Calculated properties

SevenNet-l3i5 (machine-learned potential) run on Ni5Ge in Cmmm (remark: without LO-TO splitting) finished: highest zone-center phonon frequency = 271 cm-1
rev-vdW-DF2 run on AgAu2TeSe3I in Cm (remark: doubtful: it relaxed to a cell whose proportions differ from the given one's by over 8%; without LO-TO splitting) finished: highest zone-center phonon frequency = 203 cm-1
DFT-PBEsol run on Mo3Al5 in Fmm2 (remark: doubtful: it relaxed to a cell whose proportions differ from the given one's by over 8%; without LO-TO splitting) finished: highest zone-center phonon frequency = 358 cm-1
DFT-r2SCAN run on 9R-BaSiO3, -1.2% biaxial strain parallel to (11-20) (remark: without LO-TO splitting) finished: highest zone-center phonon frequency = 823 cm-1